{"formula": "KAu2PSe4", "sg": "I222", "case": "Si substituting for P, 1 in 4", "xc": "SevenNet-0 (machine-learned potential)", "remark": "doubtful: it relaxed to a cell whose proportions differ from the given one's by over 8%", "substitution energy [eV]": -1.11}
{"formula": "monoclinic cesium gallium selenide (CsGaSe2)", "sg": "C2", "case": "neutral vacant cesium site (Va_Cs), 32-site supercell", "xc": "PBEsol", "total spin magnetic moment of the cell [μ_B]": 0.964, "largest atomic spin magnetic moment [μ_B]": 0.072}